Computed values

NiSnSb (space group Pmn21), (110) surface, 8.7 Å film by MACE-MPA-0 (machine-learned potential) => surface formation energy 0.6 J/m^2
(010) LaAsP surface (space group P21/c), 13.4 Å thick film by GGA-PBEsol => surface formation energy 0.8 J/m^2
CaHgI2 (space group R-3m), (11-20) surface, 6.6 Å film by PET-OMat-S (machine-learned potential) => surface formation energy 0.2 J/m^2
strontium trisulfide (SrS3) (space group Aea2), (010) surface, 8.1 Å thick film by GGA-PBEsol => surface formation energy 0.3 J/m^2
(11-20) LaAg2Zn surface (space group R-3m), 4.6 Å thick film by rev-vdW-DF2 (remark: doubtful: it includes the strain energy of another functional's geometry) => surface formation energy 1.0 J/m^2
(010) TiV2Mn surface (space group Immm), 12.4 Å thick film by MACE-MPA-0 (machine-learned potential) => surface formation energy 2.3 J/m^2
(100) CuAl2AsSe2 surface (space group I-4m2), 9.9 Å thick film by rev-vdW-DF2 (remark: doubtful: it includes the strain energy of another functional's geometry) => surface formation energy 0.7 J/m^2
(100) LaCu2P2 surface (space group P4/nmm), 8.4 Å thick film by vdW-DF2 (remark: doubtful: it includes the strain energy of another functional's geometry) => surface formation energy 0.5 J/m^2